Calculated properties

| formula | space group | system | functional | calculated energy band gap [eV] | experiment |
|---|---|---|---|---|---|
| ZnTlGaO4 | R3m | - | revPBE | 0.52 | - |
| Na2MgSe2 | Ibam | +1.2% uniaxial strain along [001] | LDA | 2.08 | - |
| alpha-quartz-type carbon dioxide | - | - | HSE06@PBE | 8.56 | - |
| barium stannate | Imma, #74 | using the SrSnO3 cell parameters | PBEsol | 1.49 | unstrained BaSnO3 (perovskite, Pm-3m): band gap = 3.1 eV |